Computed values

Q: What does r2SCAN give for an O atom (bonded to 1 In, 1 Ga and 1 Zn; 3.82 Å from the defect) at interstitial H (charge +1; as a hydroxyl; nearest metals Ga at 2.4 Å, Zn at 2.7 Å, Zn at 2.9 Å, Zn at 2.9 Å and Ga at 3.1 Å) in a-InGaZnO4 (low density, 5.24 g/cc) (remark: not checked against measurements; a learned potential made the glass; without the cell's charged background, about 0.2 eV higher per unit of positive charge; with the core hole its sign may differ)?
A: The O 1s binding energy shift in the initial-state approximation, relative to the O mean in the pristine film is 0.02 eV and the defect-induced initial-state shift in the O 1s binding energy of the same atom is 0.18 eV.